a-InZnO (In:Zn = 1:1), In atom (neighbours O at 2.09, 2.10, 2.15, 2.15 and 2.20 Å; nearest metal Zn at 2.99 Å; 2.35 Å from the defect) at an O vacancy (charge +2; the missing O was bonded to 4 In; nearest metals In at 2.2 Å, In at 2.3 Å, In at 2.4 Å, In at 2.8 Å and Zn at 3.2 Å); r²SCAN ΔSCF (remark: not checked against measurements; a learned potential made the glass; without the cell's charged background, about 0.2 eV higher per unit of positive charge); core-level In 3d binding-energy shift (relative to its element's mean in the defect-free film) 0.29 eV
amorphous In-Ga oxide (In:Ga = 2:1), In atom (neighbours O at 2.06, 2.08, 2.10, 2.18 and 2.18 Å; nearest metal Ga at 3.01 Å; 3.03 Å from the defect) at interstitial H (charge +1; as a hydroxyl; nearest metals In at 2.5 Å, In at 2.6 Å, In at 2.8 Å, Ga at 2.9 Å and In at 3.0 Å); LAK ΔSCF on r²SCAN geometries (remark: not checked against measurements; a learned potential made the glass; includes a lasting rearrangement of the glass; without the cell's charged background, about 0.2 eV higher per unit of positive charge); core-level In 3d binding-energy shift (relative to its element's mean in the defect-free film) -0.24 eV
a-InGaZnO (In:Ga:Zn = 3:2:1), In atom (neighbours O at 2.08, 2.11, 2.13, 2.31 and 2.41 Å; H at 1.94 Å; nearest metal In at 3.12 Å; 1.94 Å from the defect) at an O vacancy holding two H (charge +2; as one H on metal and a hydroxyl; the missing O was bonded to 3 In and 1 Ga; nearest metals In at 2.1 Å, In at 2.2 Å, Ga at 2.4 Å, In at 2.4 Å and Ga at 3.7 Å); LAK ΔSCF on r²SCAN geometries (remark: not checked against measurements; a learned potential made the glass; without the cell's charged background, about 0.2 eV higher per unit of positive charge); core-level In 3d binding-energy shift (relative to its element's mean in the defect-free film) 0.14 eV